Calculated properties

| Formula | Symmetry | System | Method | Averaged surface energy E_surf [J m-2] | Azimuthally averaged mean surface stress (tensile > 0) [N/m] |
|---|---|---|---|---|---|
| V6C2N(10-10) | P-31m, no. 162 | V2N termination above V2C and, on the other side, V2C termination above V2C | r2SCAN | 3.35 | -0.2 |
| Ca3IrIn3Sn2(0001) | P-62m, no. 189 | Ca3Ir termination above In3Sn2 and, on the other side, In3Sn2 termination above Ca3Ir | r2SCAN | 0.99 | -0.3 |